Calculated properties

Calculations on an isolated pair of neutral Cr and Br atoms (lowest electronic state found, classical scattering by the repulsive part of the potential, by centre-of-mass energy) with scalar-relativistic MP2 (remark: not checked against measurements; less sure, as one determinant describes the pair poorly) yield a momentum-transfer cross section (at 100 eV) of 3.90 Å², a momentum-transfer cross section (at 300 eV) of 2.39 Å² and a momentum-transfer cross section (at 1000 eV) of 1.24 Å².

Calculations on a surface Ir atom (bonded to 9 Ir, and to 2 N of the adsorbate; 0.3 Å above the adsorbate-free surface's top heavy atom) beside the adsorbed product of the step N2H4 → NH2* + NH2* (N2H4 dissociates at its N-N bond) on bare Ir(111) (coverage 0.98 per nm²) with r2SCAN on r2SCAN+rVV10 geometries (remark: the product may have lower forms) yield a Bader charge of Ir (ground state) of 0.32 e and a Bader charge of Ir (with the core hole, counting its charge) of 0.16 e.

With r2SCAN ΔSCF, we obtain for a low-density amorphous structure of InGaZnO₄ at 5.53 grams per cubic centimetre (pristine structure from quench run 8) (remark: such values missed their lab check; a learned potential made the glass) a change in the mean binding-energy difference O 1s less In 3d (relative to crystalline In2O3) of 0.22 eV, a change in the mean binding-energy difference O 1s less Ga 2p (relative to crystalline β-Ga2O3) of -0.32 eV and a change in the mean binding-energy difference O 1s less Zn 2p (relative to crystalline ZnO) of -0.20 eV.

With ωB97X-D3(BJ), we obtain for gaseous ReOF3 (name: trifluorooxorhenium) a lowest Hirshfeld spin population on one F atom of 0.11 and a highest Hirshfeld spin population on one F atom of 0.12.